First-principles data

## rhenium boride (Re2B3) in P6_3/mmc, no. 194, dilute Si dopant
DFT-r2SCAN results
heat of solution of Si on B's site: 0.93 eV
heat of solution of Si on B's site at saturation: 1.55 eV
change of volume by one atom of Si on B's site: 8.0 Å³